First-principles data

amorphous InGaZnO4, O atom (bonded to 3 In and 1 Ga; to 2 In and 1 Ga without the defect; 3.05 Å from the defect) at an O vacancy holding one H (charge -1; as H on metal; the missing O was bonded to 3 In; nearest metals In at 1.9 Å, In at 2.0 Å, In at 2.2 Å, Zn at 3.0 Å and In at 3.1 Å) by r²SCAN (remark: not checked against measurements; a learned potential made the glass; it may ionize in a larger cell; metals trap two of the electrons, and in HSE06 such forms are almost never as stable as charge +1; without the cell's charged background, about 0.2 eV higher per unit of positive charge; with the core hole its sign may differ) → ΔEB(O 1s, initial state) with respect to the pristine-film O average 0.20 eV, defect-induced initial-state shift in the O 1s binding energy of the same atom 0.00 eV